We ran GFN1-xTB (tight binding) on ordered InP0.75As0.25 (Pmm2, No. 25) and found that its volume per atom is 26.9 A^3/atom.

We ran r2SCAN+rVV10 on Co3GaSc2 (R-3m, No. 166) (+1% uniaxial strain parallel to [1-100]) and found that its volume per atom is 13.8 A^3/atom.

When In4NAs2Sb (I-4) is calculated with BEEF-vdW, the theoretical band gap is 0.00 eV.

When K2HgSnSe4 (I-42m) (-3% biaxial strain in the (001) plane) is calculated with PET-MAD-S 1.6 (machine-learned potential), the strain energy is 8.119 meV atom⁻¹ and the mean in-plane normal stress in the tension-positive convention is -1.626 GPa.

We ran HSE06 on ordered Cs0.25Rb0.75AsH (P1, No. 1) and found that its frequency of the highest optical mode at Γ in the computed cell is 2040 cm⁻¹ and its ΔE_mix vs. C2/m CsAsH and C2/m RbAsH is 3.261 meV atom⁻¹.

When Cd2Mg4SeTe5 (P1, No. 1) is calculated with SevenNet-0 (machine-learned potential), the transverse wave speed cT in a polycrystalline solid is 1.595 km s⁻¹ and the elastic Debye temperature θD is 165.6 K.

We ran rVV10 on AsCaClMg (R-3m, No. 166) (at p = 3 GPa) and found that its volume per atom is 23.1 A^3/atom.

We ran PBEsol on AuGe2K (P4/mmm, No. 123) (remark: doubtful: the gap is so narrow that the bands may be inverted) and found that its reciprocal of the direction-averaged inverse hole effective mass is 0.429 m₀.

We ran PET-MAD-S 1.6 (machine-learned potential) on ordered Cs0.5Rb0.5KAuSb (Pm, No. 6) (ε_biax = -1.5% in the (001) plane, all other strains zero) and found that its strain energy is 1.943 meV atom⁻¹ and its mean in-plane normal stress in the tension-positive convention is -0.559 GPa.

When AlBiS3 (P21/m, No. 11) is calculated with PBEsol, the conduction-band effective mass is 0.38 m₀.

We ran HSE06 on thortveitite (Sc2Si2O7) (C2/m) and found that its theoretical band gap is 6.37 eV.

We ran PBEsol on fcc tin and found that its frequency of the highest optical mode at Γ in the computed cell is 93.23 cm⁻¹.